First-principles data

compound & symmetry & theory & lattice constant a [angstrom] & lattice parameter c [angstrom] & density ρ [g/cm3] & ⟨d$_{NN}$⟩ [angstrom] & shortest Se–X distance (X in the first shell) [angstrom] & maximum first-shell bond length around selenium [angstrom] \\
\hline
Ga$_2$TeSe & P$\bar{6}$m2 & PBE+D3(BJ) & 3.935 & 16.28 & 5.264 & 2.517 & 2.528 & 2.528 \\